## Fe₈Ta₃Mg (P3m1, #156)
r²SCAN results
mean Bader effective charge QB of Mg: 1.58 e
mean Bader effective charge QB of Ta: 0.80 e
mean Bader effective charge QB of Fe: -0.50 e

## BiTi₂Sb (Pbcm, #57)
r²SCAN results
mean Bader effective charge QB of Ti: 1.22 e
mean Bader effective charge QB of Bi: -1.10 e
mean Bader effective charge QB of Sb: -1.34 e

## Bi2SbAs (R-3m)
r2SCAN+rVV10 results
mean Bader effective charge QB of Bi: 0.50 e
mean Bader effective charge QB of Sb: -0.37 e
mean Bader effective charge QB of As: -0.63 e

## MnV4O12 (C2)
r2SCAN+U results
mean Bader effective charge QB of Mn: 2.11 e
mean Bader effective charge QB of V: 2.31 e
mean Bader effective charge QB of O: -0.95 e

## ordered Rb₀.₅K₁.₅CdSn (Pm, #6)
r²SCAN results
mean Bader effective charge QB of Rb: 0.70 e
mean Bader effective charge QB of K: 0.74 e
mean Bader effective charge QB of Cd: -0.31 e
mean Bader effective charge QB of Sn: -1.14 e

## Gd₃Si₂S₈Cl (C2/c, #15)
r²SCAN results
mean Bader effective charge QB of Gd: 2.00 e
mean Bader effective charge QB of Si: 2.73 e
mean Bader effective charge QB of S: -1.34 e
mean Bader effective charge QB of Cl: -0.72 e

## Fe₇Cr (I4/mmm, #139)
r²SCAN results
mean Bader effective charge QB of Cr: 0.50 e
mean Bader effective charge QB of Fe: -0.07 e

## SrLaSn2 (P4/mmm)
r²SCAN results
mean Bader effective charge QB of Sr: 1.29 e
mean Bader effective charge QB of La: 1.25 e
mean Bader effective charge QB of Sn: -1.27 e